Computed values

The (110) surface of Cu3AlS4 (P-43m) was studied in r2SCAN, where its surface energy σ equals 0.62 J/m^2.
Sb6O8Se (R-3) was studied in HSE06, where its theoretical E_gap equals 2.75 eV.